## MoPt2Si3 (Pmc21), +3% uniaxial strain along [100]
r2SCAN meta-GGA results
longest center-to-vertex distance in the Si coordination polyhedron: 2.754 Å
average lateral strain: -0.886 %